Computed values

Task: estimate the HISS result for Mg5Cu3 in No. 65 (constrained to the Mg5Au3 lattice).
Answer: density of states within about 0.2 eV of the Fermi level 0.283 states/eV per atom

Q: What does LDA give for W2Nb in Cmcm (+2.4% biaxial strain in the (100) plane, other dimensions held)?
A: The density of states within about 0.2 eV of the Fermi level is 0.438 states/eV per atom, the energy relative to the unstrained cell is 36.60 meV/atom and the mean in-plane stress, positive in tension is 14.57 GPa.

Q: What does HSE06+BSE give for vacancy-ordered double perovskite Rb2ZrCl6 in Fm-3m?
A: The binding energy of the lowest direct exciton is 2.133 eV, the energy of the lowest bright exciton is 3.334 eV and the refractive index at 589 nm with excitons is 1.853.

Q: What does PBEsol give for TiWAl in No. 63?
A: The bulk modulus is 174 GPa.

Task: estimate the rVV10 result for CrTe2 in No. 194 (remark: not the ground state; doubtful).
Answer: volume 25.4 Å³/atom

Q: What does r2SCAN give for TlSbTeO6 in No. 149 (+1% equibiaxial strain in (0001))?
A: The volume is 16.9 Å³/atom.

Task: estimate the rev-vdW-DF2 result for K3MgCuBiO6 in No. 5.
Answer: largest spin moment on one atom 0.563 μB

Task: estimate the PBEsol result for Ca3La4O9 in No. 155.
Answer: electron effective mass 0.52 m_e

Q: What does HSE06 give for YCo4Sn in Cmmm?
A: The magnetic moment is 1.29 μB/atom.

Q: What does PET-OMAD-S (machine-learned potential) give for Ti2AgAl3 in P3m1?
A: The shear modulus (Hill average) is 15.55 GPa, the Young's modulus (Hill average) is 44.36 GPa, the elastic constant C11 is 120.8 GPa, the elastic constant C12 is 98.76 GPa, the elastic constant C13 is 63.10 GPa and the elastic constant C33 is 215.8 GPa.

Q: What does LDA give for ScPdP in No. 216 (constrained to the ScPdAs lattice)?
A: The calculated smallest direct gap is 0.932 eV.

Task: estimate the LDA result for KNaTeBrCl5 in P1 (remark: doubtful: it includes the strain energy of another functional's geometry).
Answer: energy of mixing from KNaTeBr6 and KNaTeCl6 in the P312 structure -0.789 meV/atom

Q: What does SG4 give for Sr3Ca3GeO8 in No. 12 ((001) biaxial strain, ε∥ = +3%, ε⊥ = 0)?
A: The calculated smallest direct gap is 2.106 eV.

Task: estimate the PBEsol result for MgYCu3Ag in No. 160.
Answer: density of states within about 0.2 eV of the Fermi level 0.476 states/eV per atom, shear modulus (Hill average) 45.58 GPa, Young's modulus (Hill average) 119.0 GPa, elastic constant C11 167.4 GPa, elastic constant C12 67.25 GPa and elastic constant C13 69.96 GPa

Task: estimate the HSE06 result for La3PdAl3Si2 in No. 189.
Answer: lowest optical phonon at the zone centre (negative if imaginary) 77.92 cm⁻¹

Q: What does rVV10 give for CuAu-ordered CuAlSe2 in No. 115?
A: The calculated smallest direct gap is 0.763 eV.
When CuAlSe2 (chalcopyrite, I-42d) is measured, the band gap is 2.67 eV.

Task: estimate the PBEsol result for Au5Se in No. 189.
Answer: density of states within about 0.2 eV of the Fermi level 0.186 states/eV per atom, shear modulus (Hill average) 22.36 GPa, Young's modulus (Hill average) 63.88 GPa, elastic constant C11 181.5 GPa, elastic constant C12 140.2 GPa and elastic constant C13 124.4 GPa

Task: estimate the HSE06 result for K2CaH3F in Immm (-1% biaxial strain in the (001) plane).
Answer: calculated smallest direct gap 4.524 eV, energy relative to the unstrained cell 0.841 meV/atom and mean in-plane stress, positive in tension -0.702 GPa

Q: What does AM05 give for CoNi3Ag2 in P2/m (on the lattice of CoNi3Cu2)?
A: The magnetic moment is 0.48 μB/atom.

Task: estimate the HISS result for ordered Ge0.2Si0.8 in No. 119.
Answer: volume 20.4 Å³/atom

Task: estimate the r2SCAN result for TiTaV2Ge2 in No. 99.
Answer: resistivity from phonons at 300 K (in the basal plane) 19.51 μΩ cm, resistivity from phonons at 300 K (along c) 48.22 μΩ cm, electron-phonon coupling constant λ 0.295 and electrons' mean free path at 300 K 7.926 nm

Q: What does PET-OMat-S (machine-learned potential) give for V4AgAlC2 in P-6m2?
A: The elastic constant C44 is 67.01 GPa, the Poisson's ratio (Hill average) is 0.268, the longitudinal speed of sound in a polycrystal is 6.577 km/s, the transverse speed of sound in a polycrystal is 3.701 km/s and the elastic Debye temperature is 530.0 K.

Task: estimate the r2SCAN+D3(BJ)-ATM result for ordered Ba0.75Sr0.25C2 in No. 5.
Answer: electron effective mass 0.55 m_e

Q: What does BEEF-vdW give for Mo2PtNi in No. 47?
A: The density of states within about 0.2 eV of the Fermi level is 0.876 states/eV per atom and the mean Fermi velocity is 3.492 10⁵ m/s.

Task: estimate the PET-OMAD-S+D3(BJ) (machine-learned potential) result for W2Mo2S7Se in No. 156 (-0.75% equibiaxial strain in (0001)) (remark: without LO-TO splitting).
Answer: highest zone-center phonon 471 cm-1

Task: estimate the PET-OMAD-S (machine-learned potential) result for chalcopyrite AgGaS2 in No. 122.
Answer: formation energy -0.52 eV/atom
In experiments on AgGaS2 (I-42d), the formation enthalpy is -302.8 kJ/mol, or -0.7846 eV/atom (298 K, EMF).

Task: estimate the LAK result for MgHfPd2 in No. 225 (+3% equibiaxial strain in (111)).
Answer: density of states within about 0.2 eV of the Fermi level 0.545 states/eV per atom, mean Fermi velocity 6.347 10⁵ m/s, energy relative to the unstrained cell 18.64 meV/atom and mean in-plane stress, positive in tension 5.413 GPa

Q: What does HSE06 give for Be2SnZn2S5 in No. 44?
A: The calculated smallest direct gap is 1.089 eV.

Task: estimate the PBEsol result for NbMoGe2 in No. 44.
Answer: resistivity at 300 K 44.6 μΩ cm

Task: estimate the HSE06 result for CaPtPb2O6 in No. 65 (+4.5% axial strain along [100] at fixed cross-section) (remark: doubtful: the average over energy may be far from the value at the Fermi level itself, and can even change the other way).
Answer: density of states within about 0.2 eV of the Fermi level 0.081 states/eV per atom

Task: estimate the LDA result for TaW in Cmme.
Answer: density of states within about 0.2 eV of the Fermi level 0.649 states/eV per atom and mean Fermi velocity 6.208 10⁵ m/s

Task: estimate the r2SCAN result for SrO2 in No. 71.
Answer: calculated band gap 2.59 eV